rock-salt ScS [Fm-3m]
functional: SOGGA
electronic DOS in a window of about ±0.4 eV centered on the Fermi energy: 0.520 states/eV per atom

Ti6Ir7Al16 [Fm-3m], substitutional Ta impurity at the Ti site, 1 of 6 replaced
functional: DFT (r2SCAN)
electronic DOS in a window of about ±0.4 eV centered on the Fermi energy: 0.421 states/eV per atom

Zr4N3 [I4/mmm], neutral O at an interstitial site, 35 atoms/cell
functional: DFT (PBEsol)
electronic DOS in a window of about ±0.4 eV centered on the Fermi energy: 0.419 states/eV per atom

Mg2Y3 [P4/mmm], neutral Y self-interstitial, 40 atoms/cell
functional: hybrid DFT (HSE06)
electronic DOS in a window of about ±0.4 eV centered on the Fermi energy: 0.923 states/eV per atom

LiSrZnF6 [P312], neutral F monovacancy, 27 atoms/cell
functional: hybrid DFT (HSE06)
electronic DOS in a window of about ±0.4 eV centered on the Fermi energy: 0.473 states/eV per atom

Ta2Nb3C2N3 [P3m1], neutral C self-interstitial, 40 atoms/cell
functional: r²SCAN-L
electronic DOS in a window of about ±0.4 eV centered on the Fermi energy: 0.299 states/eV per atom

Ag3Cu2 [I4/mmm], substitutional Li impurity at the Cu site, 1 of 10 replaced
functional: HISS
remark: doubtful
electronic DOS in a window of about ±0.4 eV centered on the Fermi energy: 0.191 states/eV per atom

MnWO4 [P-1], substitutional Cr impurity at the Mn site, 1 of 6 replaced
functional: DFT (r2SCAN)
electronic DOS in a window of about ±0.4 eV centered on the Fermi energy: 0.089 states/eV per atom
degree of spin polarisation around EF: 16.38 %
total spin moment ms of the cell: 1.944 μ_B
maximum spin magnetic moment on a single atom: 4.238 μ_B

TaVCr2W2Mo2 [P-4m2]
functional: vdW-DF-cx
electronic DOS in a window of about ±0.4 eV centered on the Fermi energy: 0.548 states/eV per atom

Si8CGe7 [Cm]
functional: DFT (PBEsol)
electronic DOS in a window of about ±0.4 eV centered on the Fermi energy: 0.094 states/eV per atom

La4Zn3Si5 [P-6m2], substitutional Ag impurity at the Zn site (site 1 of 2), 1 of 9 replaced
functional: hybrid DFT (HSE06)
electronic DOS in a window of about ±0.4 eV centered on the Fermi energy: 0.374 states/eV per atom

YCoGe [P4/nmm]
functional: PBEsol+SOC
electronic DOS in a window of about ±0.4 eV centered on the Fermi energy: 0.908 states/eV per atom